Computed values

Crystal  Theory  Valence offset (film less substrate) [eV]  Conduction offset (film less substrate) [eV]
Pnma MoO3(100) on Amm2 BaTiO3(010)  r2SCAN+rVV10 with HSE06 band edges  -2.16  -2.47
I-42d SiO2(100) on Pm-3m CsPbBr3(110)  r2SCAN+rVV10 with HSE06 band edges  -4.28  2.53
Mg$_3$Sb$_2$(01$\bar{1}$1)/Li$_3$As(10$\bar{1}$1) stack, fit 4  r2SCAN+rVV10 with HSE06 band edges  0.509  -0.0547
InSb(110)/Y$_2$Si$_2$O$_7$(010) stack  r2SCAN+rVV10 with HSE06 band edges  3.34  -3.19
AlGaN$_2$(100) [wurtzite (11-20)]/Ta$_3$N$_5$(110) stack  r2SCAN+rVV10 with HSE06 band edges  -0.208  1.95
RbLaSe$_2$(10$\bar{1}$4)/GaAs(110) stack  r2SCAN+rVV10 with HSE06 band edges  -1.12  0.447
Pm-3m KMgH3(110) on Pnma CaTiO3(001)  r2SCAN+rVV10 with HSE06 band edges  1.21  0.901
ZrS$_3$(001)/LiAlSi(110) stack  r2SCAN+rVV10 with HSE06 band edges  -1.35  0.157
LiZnN(110)/TaON(100) stack  r2SCAN+rVV10 with HSE06 band edges  1.67  0.489
cubic LaAlO$_3$(110)/TlI(010) stack  r2SCAN+rVV10 with HSE06 band edges  -2.13  0.492
hexagonal CdSe(0001)A/Ca$_2$Si(100) stack, fit 3  r2SCAN+rVV10 with HSE06 band edges  -1.18  -0.398
trigonal Si$_3$N$_4$(10$\bar{1}$0)/CeO$_2$(110) stack  r2SCAN+rVV10 with HSE06 band edges  1.80  4.46